We ran r2SCAN+rVV10 on triclinic PtC4O2N2H10Cl2 (P-1) and found that its average Bader volume of N is 10.1 Å³, its average Bader volume of H is 5.3 Å³, its average Bader volume of Pt is 20.0 Å³, its average Bader volume of C is 9.3 Å³, its average Bader volume of O is 14.5 Å³ and its average Bader volume of Cl is 29.0 Å³.